Computed values

formula; space group; case; functional; remark; γ_surf [J/m2]; experiment
cadmium antimonide(010) surface; No. 61; 8.4 Å thin film; DFT-PBEsol; doubtful: it includes the strain energy of another functional's geometry; 0.36; -
bcc indium(111) surface; -; 15.1 Å thin film; DFT-PBE; doubtful: it includes the strain energy of another functional's geometry; 0.29; In (phase not stated): mean surface energy = 0.674 J/m² (high temperature, printed temperature unit doubtful)
InAlCTe; R3m; (11-20) surface, 7.2 Å film; DFT-PBEsol; -; 0.43; -
Sc₄CdPb intermetallic; No. 187; (112̄0) surface, 7.5 Å thin film; CHGNet 0.3.0 (machine-learned potential); -; 0.62; -
rocksalt cesium bromide(001) surface; No. 225; 7.2 Å thin film; DFT (LDA); -; 0.15; -
WPb₂ intermetallic; No. 180; (0001) surface, 5.0 Å thin film; PET-MAD-S 1.6 (machine-learned potential); -; 0.44; -
In4GaP3As2; R3m; (11-20) surface, 4.2 Å film; DFT-PBEsol; -; 0.49; -
CoAgAl₂ intermetallic; No. 123; (110) surface, 8.1 Å thin film; DFT-PBEsol; -; 1.61; -